Computed values

Crystal, Space group, Method, Remark, Result
BaV4O9, P4/n, r2SCAN+U, -, max. atomic moment 0.70 Bohr magnetons; magnetisation μ0M 0.00 T; E(lowest non-FM order) − E(FM) -2 meV per magnetic atom
FeCo₃Al₂, P3̄m1, r2SCAN meta-GGA, -, max. atomic moment 2.90 Bohr magnetons; magnetisation μ0M 0.88 T; abs((N_↑ − N_↓)/(N_↑ + N_↓)) at EF 29 %; E(lowest non-FM order) − E(FM) 59 meV per magnetic atom
Mn4Sb3As, P-6m2, r2SCAN meta-GGA, -, max. atomic moment 3.91 Bohr magnetons; magnetisation μ0M 1.06 T; abs((N_↑ − N_↓)/(N_↑ + N_↓)) at EF 8 %; E(lowest non-FM order) − E(FM) 11 meV per magnetic atom
YCo₆Ga₆, Immm, r2SCAN meta-GGA, the magnetic order is undecided, max. atomic moment 1.75 Bohr magnetons; magnetisation μ0M 0.00 T; abs((N_↑ − N_↓)/(N_↑ + N_↓)) at EF 0.00 %; E(lowest non-FM order) − E(FM) -2 meV per magnetic atom